compound	symmetry	case	theory	remark	result	lab value
As2Se3	#164	-	r2SCAN+D4	-	formation energy from the elements -0.09 eV atom⁻¹	As2Se3 (phase not stated): formation enthalpy = -102.51 kJ/mol (single crystal, 298.15 K)
Ca2PtGaO6	R-3	-	DFT (r2SCAN)	without LO-TO splitting	highest optical phonon frequency at Γ 743 cm⁻¹	-
ordered InAl0.5Ga0.5Se3	#1	-	DFT (PBEsol)	-	atomic volume 26.6 Å³/atom	-
Zr2CoNi	#11	under biaxial strain of +1% in the (001) plane	MACE-MPA-0 (machine-learned potential)	without LO-TO splitting	highest optical phonon frequency at Γ 186 cm⁻¹	-
Hf3Fe2Ni	P4/mmm	-	DFT (r2SCAN)	-	formation energy from the elements -0.19 eV atom⁻¹	-
Cs2MgC2O6	R-3m	-	vdW-DF3-opt2	-	atomic volume 15.0 Å³/atom	-
VPt2S6	#12	lattice fixed to that of SnPt2S6	rVV10	-	calculated energy gap 0.00 eV	-
InAl3P4	I4/mmm	-	PET-MAD-S 1.6 (machine-learned potential)	-	atomic volume 17.3 Å³/atom	-
Cs2SrPb2Se4	#12	-1.5% biaxial (001) strain at constant perpendicular cell length	hybrid DFT (HSE06)	-	calculated energy gap 1.68 eV	-
Mg3Hg2ZnTe6	#156	-	PET-MAD-S 1.6 (machine-learned potential)	-	atomic volume 33.5 Å³/atom	-
Zr5GeTa2C2	#139	-	hybrid DFT (HSE06)	-	atomic volume 17.9 Å³/atom	-
HfGe2SiO8	#119	-	RS-DDH	-	calculated smallest direct gap 4.179 eV	-
ordered In0.75Al0.25As0.75Sb0.25	#160	-	DFT (r2SCAN)	-	a 4.320 Å; unit-cell edge length c 42.56 Å; density 5.199 g/cm3; average distance from each atom to its closest neighbor 2.628 Å	-
ScTi2B4	#71	-	r2SCAN+rVV10+SOC	-	density of states within about 0.2 eV of the Fermi energy 0.413 states/eV per atom	-
GaBP2	#156	+2.4% biaxial (10-10) strain at constant perpendicular cell length	WC	-	calculated smallest direct gap 0.885 eV	-
ScGe	#11	-	rSCAN	-	density of states within about 0.4 eV of the Fermi energy 0.478 states/eV per atom	-
ZrCo5	F-43m	-	EAM (force field)	-	polycrystalline shear modulus in the Voigt-Reuss-Hill approximation 64.20 GPa; aggregate Young's modulus Y (VRH) 172.3 GPa; elastic stiffness coefficient c11 245.2 GPa; elastic stiffness coefficient c12 149.2 GPa; elastic stiffness coefficient c44 78.03 GPa; Poisson's ratio νH in the Hill approximation 0.342	-
NaAuBaTeSe	#3	-	PET-OMat-S (machine-learned potential)	-	K0 24 GPa	-
Ti4WCo3	#123	-	SevenNet-l3i5 (machine-learned potential)	-	K0 165 GPa	-
Rh3Sb	P63/mmc	-	DFT (PBEsol)	-	elastic stiffness coefficient c33 400.9 GPa; elastic stiffness coefficient c44 42.31 GPa; Poisson's ratio νH in the Hill approximation 0.358; isotropic aggregate VP 5.259 km/s; vt (polycrystal) 2.470 km/s; θD from elastic constants 336.3 K	-
Pd4S	#114	uniaxially strained by +1% along [110]	SevenNet-l3i5 (machine-learned potential)	-	atomic volume 15.4 Å³/atom	-
GdAuF6	R-3	-	DFT (PBEsol)	-	polycrystalline shear modulus in the Voigt-Reuss-Hill approximation 11.16 GPa; aggregate Young's modulus Y (VRH) 21.61 GPa; elastic stiffness coefficient c11 20.08 GPa; elastic stiffness coefficient c12 -9.92 GPa; elastic stiffness coefficient c13 7.43 GPa; elastic stiffness coefficient c33 28.80 GPa	-
ordered MgS0.5Se0.5	#122	-	PBEsol+D3	-	calculated smallest direct gap 2.740 eV	-
Cd2SeS	P3m1	1 + 1 superlattice	DFT (PBEsol)	-	maximum zone-centre phonon frequency ω_max of the modelled cell 261.9 cm⁻¹	-